DFT results

amorphous TiO2, Cd on Ti's site, mean over sites
functional: DFT (r2SCAN)
remark: the same calculation in HSE06 failed its lab check; a learned potential made the glass
ε(-/0) − E<sub>v</sub>: 1.60 eV
ε(2-/-) − E<sub>v</sub>: 0.60 eV
ε(2-/0) − E<sub>v</sub>: 1.10 eV